First-principles data

At the DD-RSH-CAM level, BaMgTe2 in R3m shows a theoretical direct gap Eg,dir of 2.519 eV.
At the MACE-MPA-0 (machine-learned potential) level, Au2GaAlSe4 in I-42m (remark: without LO-TO splitting) shows a highest-frequency Γ mode without LO–TO splitting of 318 cm⁻¹.
According to r²SCAN, CaAg2Ge2 in Fmmm has a density of states N(E) averaged over approximately EF ± 0.4 eV of 0.298 states/eV per atom.
According to HSE06, MgHfN2 in I41/amd (uniaxial strain ∥ [100]: +2.4%) has a theoretical direct gap Eg,dir of 1.743 eV.
At the HSE06 level, WRu2Zn in P4/mmm shows a bulk modulus B0 of 245 GPa.
At the PET-OMat-S (machine-learned potential) level, SrCaSc4O8 in F-43m (remark: without LO-TO splitting) shows a highest-frequency Γ mode without LO–TO splitting of 621 cm⁻¹.
According to HISS, CaTe in P63/mmc (at 1.5 GPa, starting from the NiAs-type structure) has a theoretical direct gap Eg,dir of 3.221 eV.
According to PET-MAD-S 1.6+D3(BJ) (machine-learned potential), In4Te2SeS in R3m has a mean atomic volume of 31.3 A^3/atom.
According to rVV10, ICl3 in P-1 (under 4 GPa) (remark: without LO-TO splitting) has a highest-frequency Γ mode without LO–TO splitting of 332 cm⁻¹.
At the r2SCAN+SOC level, Pb3SnS4 in C2/m (+1.5% (001) biaxial strain) shows a mean atomic volume of 26.4 A^3/atom.
According to r2SCAN0, MgAgCl3 in R-3 (+4.5% biaxial strain in the (0001) plane) has a theoretical direct gap Eg,dir of 5.724 eV.
At the PBEsol level, SrCuSeF in P4/nmm (+2% uniaxial deformation along [110], cell otherwise fixed) shows a lowest zone-center optical phonon frequency (negative if imaginary) of 37.25 cm⁻¹.